crystal, symmetry, system, theory, remark, result
ScYCs₂Te₄, No. 164, -, r2SCAN, -, single-crystal elastic constant C13 18.30 GPa; single-crystal elastic constant C33 58.43 GPa; single-crystal elastic constant C44 18.98 GPa; Voigt-Reuss-Hill Poisson ratio ν_VRH 0.254; aggregate compressional wave velocity V_P 3.281 km/s; transverse sound velocity v_t of the polycrystalline aggregate 1.884 km/s
Ba₂Cs₂PAs, No. 99, -, PBEsol, -, single-crystal elastic constant C13 11.86 GPa; single-crystal elastic constant C33 30.48 GPa; single-crystal elastic constant C44 1.97 GPa; Voigt-Reuss-Hill Poisson ratio ν_VRH 0.350
CuNi₂Sb, No. 123, -, PBEsol, -, single-crystal elastic constant C13 143.4 GPa; single-crystal elastic constant C33 226.2 GPa; single-crystal elastic constant C44 74.50 GPa; Voigt-Reuss-Hill Poisson ratio ν_VRH 0.346; aggregate compressional wave velocity V_P 5.033 km/s; transverse sound velocity v_t of the polycrystalline aggregate 2.442 km/s
FeZr₂N, No. 194, -, LDA, -, single-crystal elastic constant C13 116.4 GPa; single-crystal elastic constant C33 357.1 GPa; single-crystal elastic constant C44 56.98 GPa; maximum site-projected spin moment 0.735 Bohr magnetons; magnetocrystalline anisotropy per atom (positive favours an easy axis over an easy plane) -0.019 meV atom⁻¹; MAE density (easy axis if positive) -0.217 MJ/m³
Co₂RhTi, No. 123, -, PBEsol, -, single-crystal elastic constant C13 192.1 GPa; single-crystal elastic constant C33 343.6 GPa; single-crystal elastic constant C44 176.6 GPa; Voigt-Reuss-Hill Poisson ratio ν_VRH 0.284; aggregate compressional wave velocity V_P 6.620 km/s; transverse sound velocity v_t of the polycrystalline aggregate 3.634 km/s
Sr2AgO2I, R-3m, -, SOGGA, -, single-crystal elastic constant C13 31.34 GPa; single-crystal elastic constant C33 83.90 GPa; single-crystal elastic constant C44 14.92 GPa; median optical transition energy 6.494 eV; Voigt-Reuss-Hill Poisson ratio ν_VRH 0.337; aggregate compressional wave velocity V_P 3.825 km/s
Cd₂GaFe₃, No. 123, -, LDA, doubtful: it relaxed to a cell whose proportions differ from the given one's by over 8%, single-crystal elastic constant C13 140.3 GPa; single-crystal elastic constant C33 163.6 GPa; single-crystal elastic constant C44 101.3 GPa; maximum site-projected spin moment 2.450 Bohr magnetons; magnetocrystalline anisotropy per atom (positive favours an easy axis over an easy plane) 0.004 meV atom⁻¹; MAE density (easy axis if positive) 0.048 MJ/m³
AgCu₂Ga, No. 123, on the lattice of AuCu2Ag, HSE12s, -, single-crystal elastic constant C13 76.91 GPa; single-crystal elastic constant C33 79.86 GPa; single-crystal elastic constant C44 57.37 GPa; Voigt-Reuss-Hill Poisson ratio ν_VRH 0.378; aggregate compressional wave velocity V_P 3.539 km/s; transverse sound velocity v_t of the polycrystalline aggregate 1.567 km/s
Ca6SO2Cl6, P-31m, -, rVV10, -, single-crystal elastic constant C13 14.47 GPa; single-crystal elastic constant C33 36.32 GPa; single-crystal elastic constant C44 8.67 GPa; Voigt-Reuss-Hill Poisson ratio ν_VRH 0.295
In₃Hg₂Li₃Se₈, No. 81, -, PBEsol, -, single-crystal elastic constant C13 32.53 GPa; single-crystal elastic constant C33 49.30 GPa; single-crystal elastic constant C44 20.14 GPa; Voigt-Reuss-Hill Poisson ratio ν_VRH 0.340; aggregate compressional wave velocity V_P 3.152 km/s; transverse sound velocity v_t of the polycrystalline aggregate 1.553 km/s
Ca₂SbH, No. 129, -, PBEsol, -, single-crystal elastic constant C13 16.35 GPa; single-crystal elastic constant C33 119.0 GPa; single-crystal elastic constant C44 25.63 GPa; Voigt-Reuss-Hill Poisson ratio ν_VRH 0.204; aggregate compressional wave velocity V_P 4.852 km/s; transverse sound velocity v_t of the polycrystalline aggregate 2.960 km/s
GaAl4P5, I-4m2, on the lattice of GaAl4As5, PBEsol, -, single-crystal elastic constant C13 29.01 GPa; single-crystal elastic constant C33 94.62 GPa; single-crystal elastic constant C44 53.10 GPa; Voigt-Reuss-Hill Poisson ratio ν_VRH 0.165; aggregate compressional wave velocity V_P 6.734 km/s; transverse sound velocity v_t of the polycrystalline aggregate 4.264 km/s
PbCdRb₂Te₄, No. 121, -, r2SCAN, -, single-crystal elastic constant C13 7.57 GPa; single-crystal elastic constant C33 43.03 GPa; single-crystal elastic constant C44 6.83 GPa; aggregate compressional wave velocity V_P 2.294 km/s
SrPbPBr, No. 160, -, N12, -, single-crystal elastic constant C13 10.90 GPa; single-crystal elastic constant C33 21.70 GPa; single-crystal elastic constant C44 8.85 GPa; Voigt-Reuss-Hill Poisson ratio ν_VRH 0.250; aggregate compressional wave velocity V_P 2.641 km/s; transverse sound velocity v_t of the polycrystalline aggregate 1.526 km/s
GaZnCo₂Ir₂Ti₂, No. 115, -, r2SCAN, -, single-crystal elastic constant C13 177.2 GPa; single-crystal elastic constant C33 245.7 GPa; single-crystal elastic constant C44 119.8 GPa; maximum site-projected spin moment 1.127 Bohr magnetons; Voigt-Reuss-Hill Poisson ratio ν_VRH 0.338; aggregate compressional wave velocity V_P 5.122 km/s
Mn4Co3Pd, P4/mmm, -, r2SCAN, -, single-crystal elastic constant C13 129.8 GPa; single-crystal elastic constant C33 266.9 GPa; single-crystal elastic constant C44 112.1 GPa; maximum site-projected spin moment 3.681 Bohr magnetons; orbital magnetic moment of the most magnetic element 0.007 Bohr magnetons; Voigt-Reuss-Hill Poisson ratio ν_VRH 0.274
Co₃NbV₂, No. 123, -, r2SCAN, doubtful: it relaxed to a cell whose proportions differ from the given one's by over 8%, single-crystal elastic constant C13 161.0 GPa; single-crystal elastic constant C33 305.6 GPa; single-crystal elastic constant C44 107.2 GPa; maximum site-projected spin moment 1.610 Bohr magnetons; Voigt-Reuss-Hill Poisson ratio ν_VRH 0.304; aggregate compressional wave velocity V_P 6.362 km/s
GaAlAu₂O₄, No. 166, -, r2SCAN, -, single-crystal elastic constant C13 108.3 GPa; single-crystal elastic constant C33 490.3 GPa; single-crystal elastic constant C44 31.17 GPa; Voigt-Reuss-Hill Poisson ratio ν_VRH 0.338; aggregate compressional wave velocity V_P 5.282 km/s; transverse sound velocity v_t of the polycrystalline aggregate 2.614 km/s
SnB₂O₃F₂, No. 157, -, r2SCAN, -, single-crystal elastic constant C13 19.23 GPa; single-crystal elastic constant C33 64.78 GPa; single-crystal elastic constant C44 33.70 GPa; Voigt-Reuss-Hill Poisson ratio ν_VRH 0.191; aggregate compressional wave velocity V_P 5.604 km/s; transverse sound velocity v_t of the polycrystalline aggregate 3.465 km/s
LiSr₂O₂I, No. 166, -, PBEsol, -, single-crystal elastic constant C13 27.28 GPa; single-crystal elastic constant C33 84.38 GPa; single-crystal elastic constant C44 12.66 GPa; Voigt-Reuss-Hill Poisson ratio ν_VRH 0.329; aggregate compressional wave velocity V_P 4.248 km/s; transverse sound velocity v_t of the polycrystalline aggregate 2.147 km/s
InCuCo, No. 107, -, HISS, -, single-crystal elastic constant C13 116.8 GPa; single-crystal elastic constant C33 191.2 GPa; single-crystal elastic constant C44 73.54 GPa; Voigt-Reuss-Hill Poisson ratio ν_VRH 0.318; aggregate compressional wave velocity V_P 4.712 km/s; transverse sound velocity v_t of the polycrystalline aggregate 2.436 km/s
SnPd₂Lu₂Li₂Si, No. 160, -, r2SCAN, -, single-crystal elastic constant C13 50.95 GPa; single-crystal elastic constant C33 202.5 GPa; single-crystal elastic constant C44 39.28 GPa; Voigt-Reuss-Hill Poisson ratio ν_VRH 0.291; aggregate compressional wave velocity V_P 4.325 km/s; transverse sound velocity v_t of the polycrystalline aggregate 2.346 km/s
SrNa₂Se₂, No. 164, -, PBEsol, -, single-crystal elastic constant C13 21.95 GPa; single-crystal elastic constant C33 51.37 GPa; single-crystal elastic constant C44 22.77 GPa; Voigt-Reuss-Hill Poisson ratio ν_VRH 0.255; aggregate compressional wave velocity V_P 4.095 km/s; transverse sound velocity v_t of the polycrystalline aggregate 2.349 km/s
PbBa₂Te₃, No. 164, -, r2SCAN, -, single-crystal elastic constant C13 26.48 GPa; single-crystal elastic constant C33 50.85 GPa; single-crystal elastic constant C44 28.65 GPa; Voigt-Reuss-Hill Poisson ratio ν_VRH 0.265; aggregate compressional wave velocity V_P 3.186 km/s; transverse sound velocity v_t of the polycrystalline aggregate 1.802 km/s